Simulation summary

Q: What does r2SCAN give for hexagonal La$_{2}$Zn$_{6}$Sn$_{3}$ (space group P-62m)?
A: The volume is 22.0 Å³/atom.

Task: estimate the PBE result for monoclinic PtPd$_{2}$NiSi$_{2}$Ge$_{2}$ (space group Pm).
Answer: volume 15.4 Å³/atom

Task: estimate the r2SCAN result for a neutral vacant Hf site (VHf) in rhombohedral HfZrCN (space group R3m) (28 atoms per supercell).
Answer: average DOS within approximately ±0.4 eV of the Fermi level 0.164 states/eV per atom

In experiments on CaCO3 (R-3c), a = 4.98, c = 17.02 Å (calcite).
Task: estimate the PBEsol result for calcite calcium carbonate.
Answer: a 5.007 angstrom and lattice parameter c 16.86 angstrom

Task: estimate the PBE0 result for Nb at the Mo position (NbMo) (site 1 of 2) in hexagonal ordered W$_{0.25}$Mo$_{0.75}$Se$_{2}$ (space group P-6m2) (sublattice concentration 1/9) (remark: doubtful).
Answer: total spin magnetic moment of the cell 0.500 μB and highest spin magnetic moment among all atomic sites 0.174 μB

Task: estimate the PET-OMat-S (machine-learned potential) result for monoclinic Ta$_{3}$GeSi$_{5}$ (space group C2).
Answer: incompressibility 175 GPa

Q: What does r2SCAN give for AlI3O9 (space group P63)?
A: The CBM effective mass is 0.83 m₀.

Q: What does PBE give for the (100) surface of BiSbSe3 (space group Pnma) (17.4 Å film)?
A: The calculated E$_{g}$ (direct) is 1.014 eV.